crystal & space group & method & magnetic moment [μB/atom] \\
\hline
YCoAs$_{2}$ & P4/nmm, #129 & DFT (r2SCAN) & 0.00 \\
ZnNiGe$_{2}$O$_{6}$ & C2/c, #15 & r2SCAN+U & 0.00 \\
CaY$_{2}$Mg$_{6}$ & P6/mmm, #191 & DFT (r2SCAN) & 0.08 \\
Cs$_{2}$Na$_{2}$NpSe$_{4}$ & C2/m, #12 & r2SCAN+rVV10 & 0.33 \\
γ2-Mn$_{5}$Al$_{8}$ & - & DFT (r2SCAN) & 0.28 \\
VIrAl2 & Fm-3m & DFT (r2SCAN) & 0.70 \\
monoclinic vanadium ditelluride & C2/m, #12 & r2SCAN+rVV10 & 0.50 \\
La$_{5}$Fe$_{2}$Ag & I4/mcm, #140 & DFT (r2SCAN) & 0.00 \\
Mn$_{4}$P$_{6}$N$_{12}$S & I-43m, #217 & DFT (r2SCAN) & 0.00 \\
Cs$_{2}$ScPaTe$_{4}$ & P2/m, #10 & r2SCAN+rVV10 & 0.00 \\
Sr2AlVO5 & Ima2 & r2SCAN+U & 0.00 \\
CsEuMnO$_{3}$ & Cmcm, #63 & r2SCAN+U & 0.00 \\